{"formula": "orthorhombic MgSe₂", "sg": "Pnnm, orthorhombic", "case": "lattice fixed to that of MgTe₂", "xc": "DFT (PBEsol)", "remark": "without LO-TO splitting", "maximum zone-center phonon frequency (no LO-TO splitting) [cm-1]": 235}
{"formula": "trigonal Sr₃As₂", "sg": "P3̄m1, trigonal", "xc": "DFT-LDA", "Debye temperature from elastic constants [K]": 223.0}
{"formula": "monoclinic Na₂LaBiS₄", "sg": "P2/m, monoclinic", "case": "+1.5% [100] uniaxial strain", "xc": "DD-r2SCANH", "theoretical lowest direct band-gap energy E_dir [eV]": 3.306}
{"formula": "orthorhombic ZnGa₂SiN₄", "sg": "Pmm2, orthorhombic", "xc": "HSE06 hybrid DFT", "theoretical VBM–CBM gap [eV]": 2.39}
{"formula": "rhombohedral Ga₂AlBP₄", "sg": "R3m, rhombohedral", "case": "-2.25% (112̄0) biaxial strain, out-of-plane dimension fixed", "xc": "GFN1-xTB (tight binding)", "strain energy per atom [meV atom⁻¹]": 13.35, "average in-plane stress (σ_xx + σ_yy)/2 (tensile > 0) [GPa]": -5.113}
{"formula": "hexagonal Mg₃Sr₃As₄P₂", "sg": "P6̄2m, hexagonal", "xc": "DFT (PBEsol)", "remark": "doubtful", "density of states N(E) averaged over approximately E_F ± 0.4 eV [states/eV per atom]": 0.242}
{"formula": "monoclinic Al₃BNP₃", "sg": "Cm, monoclinic", "case": "at 6 GPa", "xc": "HSE06 hybrid DFT", "theoretical lowest direct band-gap energy E_dir [eV]": 0.953}
{"formula": "trigonal PtSeTe", "sg": "P3̄m1, trigonal", "case": "-0.75% [11̄00] uniaxial strain", "xc": "r2SCAN meta-GGA", "density of states N(E) averaged over approximately E_F ± 0.2 eV [states/eV per atom]": 0.355}